Simulation summary

Crystal, Case, Theory, Remark, Result
3C-SiC (F-43m) at a substitutional In doping level of 4.5×10²⁰/cm³ (0.926% of Si sites), "without spin-orbit coupling, periodic arrangement of neutral dopant atoms, undoped bulk r2SCAN cell dimensions", TASK on r²SCAN geometries, not checked against measurements; its carriers are neither clearly free nor bound, magnetic moment per impurity atom 0.31 μ_B; contribution of In's neighbours to the magnetic moment 0.07 μ_B
2H-MoSe2 (P63/mmc) with Re on 4.17% of the Mo sites (6.7×10²⁰ cm⁻³), "bulk layered crystal, periodic array of neutral dopants, at the undoped r2SCAN+rVV10 lattice, no spin-orbit coupling", HSE06 on r²SCAN+rVV10 geometries, "not checked against measurements; unreliable, as the coarse k-mesh may polarize the carriers falsely", magnetic moment per impurity atom 0.23 μ_B; atom-resolved magnetic moment M(Re) -0.02 μ_B; contribution of Re's neighbours to the magnetic moment -0.01 μ_B
Si (Fd-3m) with Mg on 0.781% of the Si sites (3.9×10²⁰ cm⁻³), "periodic array of neutral dopants, at the undoped r2SCAN lattice, no spin-orbit coupling", TASK on r²SCAN geometries, not checked against measurements; its carriers are neither clearly free nor bound, magnetic moment per impurity atom 1.93 μ_B; atom-resolved magnetic moment M(Mg) 0.06 μ_B; contribution of Mg's neighbours to the magnetic moment 0.40 μ_B
Zn2SnO4 (P4122) with Ta on 6.25% of the Zn sites (1.5×10²¹ cm⁻³), "periodic array of neutral dopants, site beside 6 O, at the undoped r2SCAN lattice, site symmetry 1, no spin-orbit coupling", HSE06 on r²SCAN geometries, not checked against measurements, magnetic moment per impurity atom 1 μ_B; atom-resolved magnetic moment M(Ta) 0.70 μ_B; contribution of Ta's neighbours to the magnetic moment 0.05 μ_B
F-43m ZnSe containing 6.9×10²⁰ cm⁻³ of In_Zn defects (3.12% of Zn sites), "without spin-orbit coupling, periodic arrangement of neutral dopant atoms, undoped bulk r2SCAN cell dimensions", TASK on r²SCAN geometries, not checked against measurements; its carriers are neither clearly free nor bound, magnetic moment per impurity atom 0.99 μ_B; atom-resolved magnetic moment M(In) 0.19 μ_B; contribution of In's neighbours to the magnetic moment 0.32 μ_B
2H-stacked WSe2 (P63/mmc) in which rhenium substitutes for 2% of the tungsten atoms (impurity density 3.2×10²⁰ cm⁻³), "bulk van der Waals crystal, ordered neutral dopants, lattice fixed at undoped-host r2SCAN+rVV10 values, mm2 (C2v) site, without spin-orbit coupling", TASK on r²SCAN+rVV10 geometries, "not checked against measurements; another form is close in energy, and other methods may prefer it", magnetic moment per impurity atom 1 μ_B; atom-resolved magnetic moment M(Re) 0.54 μ_B; contribution of Re's neighbours to the magnetic moment 0.04 μ_B
3C-SiC (space group F-43m) doped with 1.5×10²¹ cm⁻³ Tl occupying 3.12% of the Si sites, "without spin-orbit coupling, periodic arrangement of neutral dopant atoms, undoped bulk r2SCAN cell dimensions", HSE06 on r²SCAN geometries, not checked against measurements; its carriers are neither clearly free nor bound, magnetic moment per impurity atom 1 μ_B; atom-resolved magnetic moment M(Tl) 0.07 μ_B; contribution of Tl's neighbours to the magnetic moment 0.30 μ_B
lead-doped P6₃mc GaN with 1.39% substitution on the gallium sublattice (6.1×10²⁰ dopant atoms/cm³), "without spin-orbit coupling, periodic arrangement of neutral dopant atoms, undoped bulk r2SCAN cell dimensions", LAK on r²SCAN geometries, not checked against measurements, magnetic moment per impurity atom 1 μ_B; atom-resolved magnetic moment M(Pb) 0.22 μ_B; contribution of Pb's neighbours to the magnetic moment 0.62 μ_B
GaSb (F-43m) with Pb on 3.12% of the Ga sites (5.5×10²⁰ cm⁻³), "periodic array of neutral dopants, at the undoped r2SCAN+rVV10 lattice, no spin-orbit coupling", TASK on r²SCAN geometries, not checked against measurements; its carriers are neither clearly free nor bound, magnetic moment per impurity atom 0.42 μ_B; atom-resolved magnetic moment M(Pb) 0.05 μ_B; contribution of Pb's neighbours to the magnetic moment 0.23 μ_B
ZnSe (F-43m) with As on 3.12% of the Se sites (6.9×10²⁰ cm⁻³), "periodic array of neutral dopants, at the undoped r2SCAN lattice, no spin-orbit coupling", TASK on r²SCAN geometries, not checked against measurements, magnetic moment per impurity atom 0.20 μ_B; atom-resolved magnetic moment M(As) 0.04 μ_B; contribution of As's neighbours to the magnetic moment 0.02 μ_B
3C-SiC (F-43m) with V on 6.25% of the Si sites (3.0×10²¹ cm⁻³), "periodic array of neutral dopants, at the undoped r2SCAN lattice, site symmetry -42m, no spin-orbit coupling", DFT (r2SCAN), "not checked against measurements; another form is close in energy, and other methods may prefer it", magnetic moment per impurity atom 1 μ_B; atom-resolved magnetic moment M(V) 0.96 μ_B; contribution of V's neighbours to the magnetic moment -0.08 μ_B
2H-stacked WS2 (P63/mmc) in which fluorine substitutes for 2.08% of the sulfur atoms (impurity density 7.7×10²⁰ cm⁻³), "bulk layered crystal, periodic neutral dopants, undoped r2SCAN+rVV10 lattice, site symmetry m, no SOC", TASK on r²SCAN+rVV10 geometries, "not checked against measurements; another form is close in energy, and other methods may prefer it", magnetic moment per impurity atom 1 μ_B; atom-resolved magnetic moment M(F) 0.04 μ_B; contribution of F's neighbours to the magnetic moment 0.81 μ_B
AlN (space group P63mc) doped with 1.3×10²¹ cm⁻³ Te (2.78% of the N sublattice), "neutral-dopant supercell, cell held at the pristine r2SCAN lattice, mirror-only site symmetry, spin-orbit coupling omitted", HSE06 on r²SCAN geometries, not checked against measurements, magnetic moment per impurity atom 1 μ_B; atom-resolved magnetic moment M(Te) 0.00 μ_B; contribution of Te's neighbours to the magnetic moment 0.14 μ_B
MgZnO2 (Pmc21) with Mo on 6.25% of the Mg sites (1.3×10²¹ cm⁻³), "ordered alloy, periodic array of neutral dopants, at the undoped r2SCAN lattice, site symmetry 1, no spin-orbit coupling", LAK on r²SCAN geometries, "not checked against measurements; another form is close in energy, and other methods may prefer it", magnetic moment per impurity atom 3.02 μ_B; atom-resolved magnetic moment M(Mo) 2.38 μ_B; contribution of Mo's neighbours to the magnetic moment 0.26 μ_B
InGaZnO4 (R3m) with W on 6.25% of the Ga sites (7.7×10²⁰ cm⁻³), "crystal with Ga and Zn in separate layers, periodic array of neutral dopants, at the undoped r2SCAN lattice, site symmetry 3m, no spin-orbit coupling", LAK on r²SCAN geometries, "not checked against measurements; another form is close in energy, and other methods may prefer it", magnetic moment per impurity atom 2.02 μ_B; atom-resolved magnetic moment M(W) 1.55 μ_B; contribution of W's neighbours to the magnetic moment 0.16 μ_B
crystalline Si3Ge (P-4m2) with 3.8×10²⁰ cm⁻³ of N impurities at 3.12% Ge-site occupancy, "chemically ordered alloy, neutral supercell dopants, host r2SCAN lattice constants, m site symmetry, SOC neglected", DFT (r2SCAN), "not checked against measurements; another form is close in energy, and other methods may prefer it", magnetic moment per impurity atom 1 μ_B; atom-resolved magnetic moment M(N) 0.06 μ_B; contribution of N's neighbours to the magnetic moment 0.23 μ_B